Computed values

Formula & System & Theory & Remark & Number of contacts from film O to electrode W, normalized by interface area [per nm²] & Minimum distance between O in the film and W in the electrode [Å] & Mean contact distance d(O_film–W_electrode) [Å] & Number of contacts from film Zr to electrode W, normalized by interface area [per nm²] & Minimum distance between Zr in the film and W in the electrode [Å] & Mean contact distance d(Zr_film–W_electrode) [Å] \\
\hline
a shorted capacitor of polar (Pca21) Hf0.5Zr0.5O2 (001) between W(110) electrodes & 8 cation planes thick, ordered alloy, bcc W strained to fit the film, abrupt single-domain model, polarization counted from cubic fluorite, with Zr in place of all the outermost cations at its top interface, polarized away from the top interface, at the interface that the polarization points away from & r2SCAN+rVV10 & not checked against measurements & 18.9 & 2.06 & 2.17 & 27.8 & 2.95 & 3.45 \\